* wurtzite GaN, iron replacing gallium paired with a vacant nitrogen site (Fe(Ga)–Vac(N)), charge +2, spin 2, about Cs symmetry, nucleus: Ga with 3 N at 1.87 to 1.88 Å, 3.66 Å from the atom with the most spin: DD-PBE0 on HSE06 geometries C_Q(⁶⁹Ga) 103 MHz, spin-up minus spin-down electron count in the atom's Voronoi cell -0.043 electrons